DFT results

GGA-PBEsol run on Tc2Al [I4/mmm], neutral Tc vacancy, 27-atom cell finished: mean outward NN displacement Δr around the defect = -0.027 Å, largest displacement magnitude among host-lattice atoms = 0.093 Å